DFT results

When RhSnSbO6 (space group P42nm, No. 102) is calculated with DFT-r2SCAN, the mean phonon frequency ⟨ω⟩ for Rh atoms is 264 cm-1, the mean phonon frequency ⟨ω⟩ for Sn atoms is 214 cm-1, the mean phonon frequency ⟨ω⟩ for Sb atoms is 238 cm-1 and the mean phonon frequency ⟨ω⟩ for O atoms is 487 cm-1.
When G-phase Hf6Ni16Ge7 is calculated with DFT-r2SCAN, the mean phonon frequency ⟨ω⟩ for Hf atoms is 116 cm-1, the mean phonon frequency ⟨ω⟩ for Ni atoms is 196 cm-1 and the mean phonon frequency ⟨ω⟩ for Ge atoms is 203 cm-1.
When CuNiV4O12 (space group C2, No. 5) is calculated with r2SCAN+U, the mean phonon frequency ⟨ω⟩ for Cu atoms is 179 cm-1, the mean phonon frequency ⟨ω⟩ for Ni atoms is 205 cm-1, the mean phonon frequency ⟨ω⟩ for V atoms is 402 cm-1 and the mean phonon frequency ⟨ω⟩ for O atoms is 431 cm-1.
When YMgIn (space group P-62m, No. 189) is calculated with DFT-r2SCAN, the mean phonon frequency ⟨ω⟩ for Y atoms is 118 cm-1, the mean phonon frequency ⟨ω⟩ for Mg atoms is 213 cm-1 and the mean phonon frequency ⟨ω⟩ for In atoms is 108 cm-1.
When Na2CrO4 (space group Cmcm, No. 63) is calculated with DFT-r2SCAN, the mean phonon frequency ⟨ω⟩ for Na atoms is 174 cm-1, the mean phonon frequency ⟨ω⟩ for Cr atoms is 449 cm-1 and the mean phonon frequency ⟨ω⟩ for O atoms is 428 cm-1.
We ran DFT-r2SCAN on La4FeOS6 (space group Cm, No. 8) and found that its mean phonon frequency ⟨ω⟩ for La atoms is 107 cm-1, its mean phonon frequency ⟨ω⟩ for Fe atoms is 191 cm-1, its mean phonon frequency ⟨ω⟩ for O atoms is 342 cm-1 and its mean phonon frequency ⟨ω⟩ for S atoms is 212 cm-1.
When Cr2MoO6 (space group P42/mnm) is calculated with r2SCAN+U, the mean phonon frequency ⟨ω⟩ for Cr atoms is 306 cm-1, the mean phonon frequency ⟨ω⟩ for Mo atoms is 252 cm-1 and the mean phonon frequency ⟨ω⟩ for O atoms is 471 cm-1.
We ran r2SCAN+rVV10 on half-Heusler LiMgBi and found that its mean phonon frequency ⟨ω⟩ for Li atoms is 260 cm-1, its mean phonon frequency ⟨ω⟩ for Mg atoms is 203 cm-1 and its mean phonon frequency ⟨ω⟩ for Bi atoms is 73 cm-1.